First-principles data

At the ωB97X-D3(BJ) level, the transition state of the gas-phase reaction CoCp2 + SiCl(OSiH3)3 → CoCpCl + Si(OSiH3)3(cyclo[CHCHCHCHCH]) (quartet path; second reactant: a molecular model of a chloride; surface modeled: silica) shows an absolute value of the imaginary frequency of 198 cm^-1, a Hirshfeld fragment charge (first reactant) of 0.09 e and a net spin population on the first reactant fragment of 2.93.

According to ωB97X-D3(BJ), the transition state of the gas-phase ligand exchange Rh(hfac)(CO)2 + Si2H6 → RhH(CO)2 + CF3C(O)CHC(CF3)OSiH2SiH3 (singlet path, step 1 of 2; hfac: hexafluoroacetylacetonate) has an absolute value of the imaginary frequency of 121 cm^-1, a d(Rh–Si) of the additional bond between the reactants of 2.62 Å, a Rh–Si Mayer BO (additional inter-reactant bond) of 0.41 and a Hirshfeld fragment charge (first reactant) of 0.01 e.

At the ωB97X-D3(BJ) level, the SiF2(OH)2 + H2O → SiF(OH)3 + HF protolysis transition state in the gas phase (singlet path) shows an absolute value of the imaginary frequency of 536 cm^-1 and a Hirshfeld fragment charge (first reactant) of -0.21 e.

According to ωB97X-D3(BJ), the transition state of the gas-phase reaction MoH2Cp2 + SiH(OSiH3)3 → MoH(Si(OSiH3)3)Cp2 + H2 (singlet path; second reactant: a molecular model of a hydride; surface modeled: silica) has an absolute value of the imaginary frequency of 457 cm^-1, a d(Mo–H) of the additional bond between the reactants of 2.74 Å, a Mo–H Mayer BO (additional inter-reactant bond) of 0.14, a d(H–Si) of the additional bond between the reactants of 1.86 Å, a H–Si Mayer BO (additional inter-reactant bond) of 0.28 and a Hirshfeld fragment charge (first reactant) of 0.20 e.

At the ωB97X-D3(BJ) level, the transition state of the gas-phase abstraction Cu(iPr-amd) + NH2 → Cu(CH3CH(CH3)NC(CH2)NCH(CH3)CH3) + NH3 (doublet path; iPr-amd: N,N'-diisopropylacetamidinate) shows an absolute value of the imaginary frequency of 1492 cm^-1, a d(Cu–N) of the additional bond between the reactants of 1.98 Å, a Cu–N Mayer BO (additional inter-reactant bond) of 0.61, a Hirshfeld fragment charge (first reactant) of 0.19 e and a net spin population on the first reactant fragment of 1.00.

At the ωB97X-D3(BJ) level, the transition state of the gas-phase abstraction Rh(MeCp)(chd) + F → Rh(cyclo[C(CH2)CHCHCHCH])(chd) + HF (doublet path; chd: 1,3-cyclohexadiene) shows an absolute value of the imaginary frequency of 1356 cm^-1, a d(Rh–F) of the additional bond between the reactants of 2.61 Å, a Rh–F Mayer BO (additional inter-reactant bond) of 0.20, a Hirshfeld fragment charge (first reactant) of 0.30 e and a net spin population on the first reactant fragment of 0.90.

According to ωB97X-D3(BJ), the transition state of the gas-phase silylation Ti(N(CH3)2)2Cl2 + Si2H6 → Ti(N(CH3)2)(SiH3)Cl2 + SiH3N(CH3)2 (singlet path) has an absolute value of the imaginary frequency of 196 cm^-1, a d(Ti–Si) of the additional bond between the reactants of 2.68 Å, a Ti–Si Mayer BO (additional inter-reactant bond) of 0.34 and a Hirshfeld fragment charge (first reactant) of 0.07 e.

According to ωB97X-D3(BJ), the transition state of the gas-phase reaction Hf(MeCp)2(CH3)2 + Si(OH)(NH2)3 → Hf(OSi(NH2)3)(MeCp)2(CH3) + CH4 (singlet path; second reactant: a molecular model of a silanol on nitride; surface modeled: silicon nitride) has an absolute value of the imaginary frequency of 552 cm^-1, a d(Hf–H) of the additional bond between the reactants of 2.19 Å, a Hf–H Mayer BO (additional inter-reactant bond) of 0.16 and a Hirshfeld fragment charge (first reactant) of 0.01 e.

According to ωB97X-D3(BJ), the transition state of the gas-phase ligand exchange Sb(N(CH3)2)3 + BH3 → SbH(N(CH3)2)2 + BH2N(CH3)2 (singlet path) has an absolute value of the imaginary frequency of 107 cm^-1, a d(Sb–B) of the additional bond between the reactants of 2.70 Å, a Sb–B Mayer BO (additional inter-reactant bond) of 0.23 and a Hirshfeld fragment charge (first reactant) of 0.18 e.

At the ωB97X-D3(BJ) level, the transition state of the gas-phase protolysis PtF6 + CH3CH2OH → Pt(CH3CH2O)F5 + HF (triplet path, step 1 of 2) shows an absolute value of the imaginary frequency of 176 cm^-1, a Hirshfeld fragment charge (first reactant) of -0.26 e and a net spin population on the first reactant fragment of 1.00.

At the ωB97X-D3(BJ) level, the transition state of the gas-phase abstraction Ti(CH3)2Cp2 + O → Ti(CH2)(CH3)Cp2 + OH (triplet path) shows an absolute value of the imaginary frequency of 508 cm^-1, a d(C–O) of the additional bond between the reactants of 2.56 Å, a C–O Mayer BO (additional inter-reactant bond) of 0.12, a Hirshfeld fragment charge (first reactant) of 0.14 e and a net spin population on the first reactant fragment of 0.47.

According to ωB97X-D3(BJ), the transition structure for forming PtCl(CO)2 and GeH3Cl from PtCl2(CO)2 and GeH3 by gas-phase abstraction (doublet path) has an absolute value of the imaginary frequency of 108 cm^-1, a d(Pt–Ge) of the additional bond between the reactants of 2.62 Å, a Pt–Ge Mayer BO (additional inter-reactant bond) of 0.43, a d(Cl–Ge) of the additional bond between the reactants of 3.17 Å, a Cl–Ge Mayer BO (additional inter-reactant bond) of 0.12 and a Hirshfeld fragment charge (first reactant) of -0.08 e.

According to ωB97X-D3(BJ), the transition state of the gas-phase ligand exchange Nb(N(CH3)2)5 + Si2H6 → NbH(N(CH3)2)4 + CH3N(CH3)SiH2SiH3 (singlet path) has an absolute value of the imaginary frequency of 108 cm^-1, a d(Nb–Si) of the additional bond between the reactants of 3.06 Å, a Nb–Si Mayer BO (additional inter-reactant bond) of 0.16 and a Hirshfeld fragment charge (first reactant) of 0.18 e.

At the ωB97X-D3(BJ) level, the transition state of the gas-phase abstraction Cu(P(CH3)3)(acac) + OH → Cu(CH3C(O)CHC(CH2)O)(P(CH3)3) + H2O (doublet path; acac: acetylacetonate) shows an absolute value of the imaginary frequency of 1329 cm^-1, a d(C–O) of the additional bond between the reactants of 2.48 Å, a C–O Mayer BO (additional inter-reactant bond) of 0.13, a Hirshfeld fragment charge (first reactant) of 0.14 e and a net spin population on the first reactant fragment of 0.40.

At the ωB97X-D3(BJ) level, the transition state of the gas-phase protolysis SnCl4 + CH3SH → Sn(CH3S)Cl3 + HCl (singlet path) shows an absolute value of the imaginary frequency of 793 cm^-1 and a Hirshfeld fragment charge (first reactant) of -0.23 e.

According to ωB97X-D3(BJ), the transition state of the gas-phase protolysis Pt(CH3)Cl(CO)2 + HCl → PtCl2(CO)2 + CH4 (singlet path) has an absolute value of the imaginary frequency of 796 cm^-1, a d(Pt–H) of the additional bond between the reactants of 1.93 Å, a Pt–H Mayer BO (additional inter-reactant bond) of 0.15 and a Hirshfeld fragment charge (first reactant) of 0.39 e.